| crystal | space group | case | theory | remark | top optical phonon [cm⁻¹] |
|---|---|---|---|---|---|
| CdSnSb2 | I-42d | - | PET-OMAD-S (machine-learned potential) | without LO-TO splitting | 178 |
| Pb$_{2}$Cd$_{2}$S$_{3}$Se | R-3m | +3.6% shear strain between [1-100] and [0001] | PET-MAD-S 1.6 (machine-learned potential) | without LO-TO splitting | 258 |
| half-Heusler TiPtGe | F-43m | +1.5% uniaxial strain along [110] | r2SCAN+D3(BJ)-ATM | without LO-TO splitting | 253 |
| Gd3RbTl2S6 | C2/m | - | hybrid DFT (HSE06) | without LO-TO splitting | 265 |
| LaNiAl$_{3}$ | I4mm | - | PET-OMat-S (machine-learned potential) | without LO-TO splitting | 305 |
| Hg$_{2}$OTe | I-42d | - | hybrid DFT (HSE06) | without LO-TO splitting | 346 |
| SnSi$_{3}$CGe$_{3}$ | Amm2 | - | PET-OMAD-S (machine-learned potential) | without LO-TO splitting | 648 |
| MgZn$_{5}$CdS$_{7}$ | Cm | - | DFT (PBEsol) | without LO-TO splitting | 372 |